Computed values

| crystal | system | theory | remark | log10 of the uptake rate on Mo(110) over that on TiO2 (150 °C) | log10 of the uptake rate on Mo(110) over that on TiO2 (250 °C) | log10 of the uptake rate on Mo(110) over that on TiO2 (350 °C) |
|---|---|---|---|---|---|---|
| clean (110) surface of molybdenum in comparison with amorphous TiO2 bearing 4.1 OH per square nanometer | initial uptake of bis(tert-butylimido)bis(dimethylamido)molybdenum with no inhibitor, p_precursor = 10 Pa | transition-state theory on optB88-vdW//r2SCAN+rVV10 (no better than guessing on published processes) | r2SCAN+rVV10 missed its lab check on sticking probabilities; first steps on ideal surfaces, not a film's selectivity; one patch of a glass that a learned potential made; this approach missed its lab check on selectivity; uptake on Mo(110) may be too high | 0.0 | 0.0 | 0.0 |